Calculated properties

Task: estimate the transition-state theory on HSE06-D3(BJ)//r2SCAN+rVV10 result for the reaction PH2* → PH* + H* (decomposition of an adsorbed fragment; the group's H moves to a surface Si atom that is three or more bonds from its site, and its P atom bonds to a surface Si atom that is two bonds from its site) at the two atoms of one dimer (Si-PH2 and Si-H) on otherwise bare Si(001)-(2×1) with one C atom immediately beneath the site (in-plane supercell area 2.36 nm²) (remark: r2SCAN+rVV10 missed its lab check on barriers).
Answer: decadic logarithm of the kinetic constant in 1/s for an intermediate crossing the barrier at 400 °C 7.0, decadic logarithm of the kinetic constant in 1/s for an intermediate crossing the barrier at 600 °C 8.4, decadic logarithm of the kinetic constant in 1/s for an intermediate crossing the barrier at 800 °C 9.2 and decadic logarithm of the kinetic constant in 1/s for an intermediate crossing the barrier at 1000 °C 9.8

Task: estimate the optB88-vdW//rev-vdW-DF2 result for decomposition of adsorbed CHCCHCHCCH to adsorbed CHCCHCHC and adsorbed CH on the W(110) surface (remark: the same calculation in rev-vdW-DF2 missed its lab check).
Answer: activation energy (E_a) relative to the adsorbed reactant state 1.05 eV and transition-state energy referenced to the vapor-phase reactant -7.19 eV

Q: What does LAK on r2SCAN geometries give for a Ga atom (bonded to 5 O; 3.94 Å from the defect) at interstitial H (charge -1; as a hydroxyl; nearest metals Ga at 2.4 Å, Zn at 2.6 Å, In at 2.6 Å, Ga at 3.0 Å and Ga at 3.1 Å) in a-InGaZnO₄ at a low density of 4.75 g/cm³ (remark: such values missed their lab check; a learned potential made the glass; metals trap two of the electrons, and in HSE06 such forms are almost never as stable as charge +1; includes a lasting rearrangement of the glass)?
A: The ⁷¹Ga NMR quadrupolar coupling parameter C_Q is -8.4 MHz.

Q: What does optB88-vdW//rev-vdW-DF2 give for the reaction NBN* → BN* + N* on Mo(321) (remark: not checked against measurements)?
A: The reaction energy relative to isolated adsorbed species, without coadsorbate interactions is -0.06 eV.

Task: estimate the B2GP-PLYP-D3(BJ)//ωB97X-D3(BJ) result for the gas-phase dissociative electron attachment e⁻ + SiF3(NH2) → SiF3 + NH2⁻ (remark: not checked against measurements).
Answer: thermochemical threshold at 0 K 4.38 eV

Task: estimate the rev-vdW-DF2 on r2SCAN+rVV10 geometries result for the reaction Ta-O + H2O → Ta-OH + H-O of one molecule with one Ta-O bond in a-Ta₂O₅ (one typical bond, r = 1.81 Å, θ(Ta–O–Ta) = 141°, nearest neighbors of attacked Ta: 5 O, of leaving O: 2 Ta) (remark: barely checked against measurements; a learned potential made the glass; probably about 0.2 eV too low, to judge by coupled cluster on molecules; the search is unsure in glasses with a metal; the attacked bond doesn't fully break).
Answer: transition-state energy relative to the gas-phase molecule and pristine glass 1.10 eV

Q: What does LDA on r2SCAN+rVV10 geometries give for a freestanding HfO₂ membrane with (100) faces and 6 cation layers, derived from the centrosymmetric Pbcn polymorph (indexed with a = 4.9 Å, b = 5.7 Å, c = 5.2 Å, 1 × (O → NH) per 30 Å² on each surface) (remark: not checked against measurements; sensitive to the arrangement of H)?
A: The size of the vacuum-level shift from one face to the other is 0.00 eV.

Task: estimate the r2SCAN+rVV10 result for a full inhibitor layer of aniline (bound by aniline → C6H6N* + H*) on adsorbate-free (010) face of NiSi (Miller indices referred to the Pnma cell with b shortest) (2.7 molecules per nm² in a 1.13 nm² surface cell) (remark: the slab has a lower form).
Answer: average length of the N–Ni bonds anchoring the molecules to the surface 2.07 Å, average length of the C–Si bonds anchoring the molecules to the surface 1.92 Å, mean Bader (QTAIM) charge of a molecule's largest adsorbed fragment -0.70 e and difference in cell dipole moment, inhibited minus uninhibited surface (positive if its positive end points outward) 1.11 e Å

Q: What does HISS give for a Ge dangling bond (backed by two Si and one Ge) with added H near the interface of SiO2 on relaxed Si0.75Ge0.25(001) (1.4 Å from interface 1 on the Si₀.₇₅Ge₀.₂₅ side) (remark: one site in one model; a lower structure may be missing; the same calculation in HSE06 missed its lab check)?
A: The energy gain on capture of a free H atom (positive if bound) without change of the charge state 0 is 3.13 eV, the binding energy (BE) relative to gas-phase atomic H (E_F − E_VBM = 0 in Si₀.₇₅Ge₀.₂₅, positive means bound) is 2.85 eV, the energy gain on capture of a neutral H atom from vacuum (Fermi level at the centre of the Si₀.₇₅Ge₀.₂₅ gap, positive if exothermic) is 3.13 eV and the binding energy relative to an isolated H atom with the Fermi level at the conduction band minimum of Si₀.₇₅Ge₀.₂₅ (positive = bound) is 2.95 eV.

Task: estimate the r2SCAN+rVV10 result for anatase-phase TiO₂ in which hafnium replaces 5 of the titanium atoms in 8 formula units (stress-free P2 structure, one SQS configuration) (remark: not checked against measurements).
Answer: average length of the bonds to titanium 1.966 Å, length of the shortest bond to any titanium atom 1.924 Å, effective CN of Ti atoms 5.9, maximum Ti displacement from the ideal position 0.05 Å, average length of the bonds to hafnium 2.064 Å and length of the shortest bond to any hafnium atom 2.016 Å

Q: What does rev-vdW-DF2 give for CH₃CHCHC on the γ-TiAl(110) surface terminated by Al?
A: The minimum adsorbate–surface C–Ti distance is 2.08 Å, the minimum adsorbate–surface C–Al distance is 2.08 Å, the longest C–C bond in the adsorbed species is 1.49 Å and the internal C-H bond length of the adsorbate is 1.10 Å.

Task: estimate the RPBE on r2SCAN+rVV10 geometries result for a single Li adatom on free-standing pristine monolayer 1H-MoS₂ under 4% biaxial tensile strain (remark: not checked against measurements; assumes that the spin changes freely).
Answer: through-sheet diffusion barrier from where the atom lands 3.54 eV

Task: estimate the rev-vdW-DF2 result for OC(O)C(O)O on the (111) surface of copper.
Answer: Bader net charge Q_ads -1.31 e, ΔWF on adsorption, 0.9 nm² per adsorbate 1.05 eV and highest unscaled harmonic adsorbate frequency ω_max 1734 cm-1

Task: estimate the r2SCAN on HSE06 geometries result for a B-for-Si substitution in orthorhombic Si₂N₂O (disilicon dinitride oxide) (space group Cmc2₁, #36) (charge +1, spin 1, about C1 symmetry, nucleus: Si with 1 O at 1.61 Å and 3 N at 1.70 to 1.82 Å, 3.4 Å from the atom with the most spin, mean of 2 alike) (remark: the isotropic part lacks core polarization).
Answer: ²⁹Si isotropic hyperfine coupling constant 12.9 MHz and anisotropic part b of the silicon-29 hyperfine interaction (where A∥ = a + 2b) -0.27 MHz

Q: What does HSE06 on r2SCAN geometries give for an O atom (bonded to 4 In; 2.89 Å from the defect) at an O vacancy holding one H (charge +1; as H on metal; the missing O was bonded to 3 In; nearest metals In at 1.6 Å, In at 2.2 Å, In at 2.4 Å, In at 3.1 Å and In at 3.8 Å) in amorphous In2O3 (remark: such values missed their lab check; a learned potential made the glass; includes a lasting rearrangement of the glass)?
A: The nuclear quadrupole coupling constant C_Q of ¹⁷O is -2.07 MHz.

Task: estimate the RPBE result for Ir3 cluster on Rh(111) (most favorable adsorption geometry found, cluster unreacted with the surface) (remark: the same calculation in r2SCAN+rVV10 missed its lab check).
Answer: binding energy per atom relative to isolated adatoms (positive = bound) 0.72 eV, single-atom removal energy, referenced to an isolated adatom on the surface 1.30 eV, ΔE per atom relative to bulk metal 1.37 eV and binding energy per atom relative to free atoms (positive = bound) 5.16 eV

Task: estimate the RPBE//rev-vdW-DF2 result for MoF2 adsorbed on Mo/N-terminated β-Mo2N(001) (remark: the same calculation in rev-vdW-DF2 missed its lab check).
Answer: formation energy relative to Mo(s), HF(g) and H₂(g) -1.15 eV

Q: What does LC-ωPBE-D3(BJ)/SMD//B3LYP-D4 give for the aqueous reaction Si(CH3)3(OSi(OH)3) + H3PO4 → Si(CH3)3(OP(O)(OH)2) + Si(OH)4 (undissociated species, c = 1 mol/L, pure H2O as implicit solvent only) (remark: checked against only a few measurements)?
A: The free-energy change ΔG from reactants to products at 25 °C is -5.2 kJ mol⁻¹.

Task: estimate the r2SCAN+rVV10 result for Al-substituted polar orthorhombic ZrO₂ with Al on 6.25% of cation sites and 1.56% of the O sites vacant to compensate it ((001) film with ε_xx = ε_yy = -3% in the film plane, one Zr₃₀Al₂O₆₃ SQS supercell, homogeneous reversal via space group Pbcm, O atoms traversing the cation planes) (remark: not checked against measurements).
Answer: barrier height for polarization switching 97.1 meV per formula unit, ΔE between final and initial polarization states, E_final − E_initial, with dopants kept on their original sites 17.2 meV per formula unit and half of the polarisation reversal 2P_s along the c-axis 65.7 μC/cm²

Q: What does HSE06-D3(BJ) on r2SCAN+rVV10 geometries give for a bilayer of WSSe (S-W-Se from the bottom) on MoSSe (S-Mo-Se from the bottom) in AbA AbA stacking (sites labeled bottom to top, uppercase for anions and lowercase for cations, strained to the same lattice parameter) (remark: not checked against measurements; sensitive to the layer spacing, which this method didn't relax)?
A: The energy difference ΔE with respect to the AbA BcB stacking order is 131.63 meV per unit cell.

Q: What does r2SCAN ΔSCF on r2SCAN+rVV10 geometries give for a Si atom (bonded to 4 C) of gaseous tetramethylsilane (SiMe4) (isolated molecule)?
A: The E_B(Si 2p3/2) (E_vac = 0, calibrated to one experimental line) is 105.70 eV, the shift in Si 2p3/2 core ionisation energy relative to silicon attached to 4 H in SiH₄ gas is -1.40 eV, the Si 2p3/2 initial-state shift vs. Si bound to 4 H in SiH₄(g) is -0.81 eV and the Si 2p3/2 BE shift due to final-state effects, referenced to Si with 4 bonded H neighbors in SiH₄ vapor is -0.59 eV.

Task: estimate the rev-vdW-DF2 result for atomic H coadsorbed with acetylacetonate on Ru(0001) (acac preadsorbed at 2.5 per nm²) (1.59 nm² cell, acac: acetylacetonate).
Answer: Bader net charge Q_ads -0.28 e, change in work function due to adsorption -0.16 eV and highest unscaled harmonic adsorbate frequency ω_max 1118 cm-1

Q: What does PBE0-D3(BJ)//ωB97X-D3(BJ) give for the gas-phase electron-impact dissociative ionization IrOCl₄ + e⁻ → O⁺ + IrCl₄ + 2e⁻ (remark: not checked against measurements)?
A: The thermochemical threshold at 0 K is 16.75 eV.

Task: estimate the DFT-r2SCAN result for the 60 Ga atoms in a-GaZnO (Ga:Zn = 5:1) (quenched structure 2, no defects) (remark: not checked against measurements; a learned potential made the glass).
Answer: mean Ga 1s core-level binding-energy shift in the initial-state approximation for the 39 sites bonded to 4 O, with respect to the mean of all Ga sites 0.02 eV and mean Ga 1s core-level binding-energy shift in the initial-state approximation for the 21 sites bonded to 5 O, with respect to the mean of all Ga sites -0.04 eV

Task: estimate the r2SCAN+rVV10 result for AlMe2(OiPr) adsorbed on Si(111), with one H on each top Si atom (molecular adsorption, coverage 0.87 nm⁻²) (remark: not checked against measurements; counts from the monomer, though the vapour can be largely dimers).
Answer: binding energy to the surface (negative if bound) -0.47 eV

Q: What does B3LYP-D4/C-PCM with no outer waters give for [LaF₆]3− in water (octahedrally coordinated, singlet spin state)?
A: The zero-point vibrational energy (ZPVE) is 13.6 kJ mol⁻¹, the harmonic La–ligand symmetric stretching frequency is 347 cm-1 and the coordination number of the La center is 6.

Task: estimate the DFT-r2SCAN result for an O-for-N substitution paired with a C-for-Si substitution in β-silicon nitride (space group P6₃/m, #176) (charge state -1, at the N site coordinated by 3 Si at 1.73–1.74 Å) (remark: such values missed their lab check; the frozen core may make Si's shifts 10 to 20% too large).
Answer: defect-induced change in the 2p binding energy of one silicon atom 2.5 Å from the center of the defect (initial-state model, relative to the perfect crystal) -0.35 eV, defect-induced change in the 2p binding energy of one silicon atom 2.6 Å from the center of the defect (initial-state model, relative to the perfect crystal) -0.28 eV, defect-induced change in the 2p binding energy of one silicon atom 2.9 Å from the center of the defect (initial-state model, relative to the perfect crystal) -0.62 eV, defect-induced change in the 2p binding energy of one silicon atom 3.2 Å from the center of the defect (initial-state model, relative to the perfect crystal) -1.26 eV, defect-induced change in the 2p binding energy of one silicon atom 3.3 Å from the center of the defect (initial-state model, relative to the perfect crystal) -0.47 eV and defect-induced change in the 2p binding energy of one silicon atom 3.5 Å from the center of the defect (initial-state model, relative to the perfect crystal) -0.73 eV

Q: What does ωB97M-V//ωB97X-D3(BJ) give for gaseous Si(NC4H8)⁻ (anion of: (pyrrolidino)silicon) (remark: a ground state's spin is unsure)?
A: The spin multiplicity of the ground state is 3.

Q: What does r2SCAN+SOC give for orthorhombic intermetallic LaNiIn₄ (space group Cmcm, #63) (r²SCAN meta-GGA geometry, axes labelled b, c, a from longest to shortest)?
A: The ballistic conductance per unit area across the (111) plane is 0.420 ×10¹⁵ S/m².

Task: estimate the rev-vdW-DF2//r2SCAN+rVV10 result for Me3Ga on the clean (110) face of GaAs (coverage 0.74 per nm², reacted: split into GaC2H6 (on As) and CH3 (on Ga), 1 Ga-C bond opened) (remark: the same calculation in r2SCAN+rVV10 missed its lab check; other products may be lower).
Answer: reaction energy for chemisorption from the gas, with reaction at the surface (negative = exothermic) -1.14 eV

Task: estimate the RPBE result for the silicon monovacancy on the mixed rhodium–silicon termination of MnP-type RhSi(010) (ideal truncation of the bulk crystal) (remark: the same calculation in r2SCAN missed its lab check on pure metals' adatoms; a lower path may exist).
Answer: migration barrier along [100] 1.25 eV, activation energy for diffusion along [100] (formation + migration), stoichiometric crystal at 300 °C 1.91 eV, E_m⊥, migration barrier perpendicular to the [100] direction 1.26 eV and E_a of diffusion ⊥ [100], formation energy included, stoichiometric crystal at 300 °C 1.92 eV

Task: estimate the DFT (LDA) result for Zn-substituted polar orthorhombic ZrO₂ with Zn on 3.12% of cation sites and 1.56% of the O sites vacant to compensate it ((111)-oriented film, ε = +2% (biaxial), one Zr₃₁ZnO₆₃ special quasirandom structure, monodomain, x1 along the long cell axis, x3 along P referenced to fluorite) (remark: not checked against measurements).
Answer: clamped-film piezoelectric coefficient d33,f along the film normal 3.88 pm/V